Computed values

orthorhombic Sr3In2Sn3 (space group Cmcm, orthorhombic) | r2SCAN meta-GGA | incompressibility: 36 GPa
tetragonal Sc4ZrCo (space group P4/mmm, tetragonal) | r2SCAN meta-GGA | mean Bader effective charge QB of Sc: 0.98 e | mean Bader effective charge QB of Zr: -1.62 e | mean Bader effective charge QB of Co: -2.29 e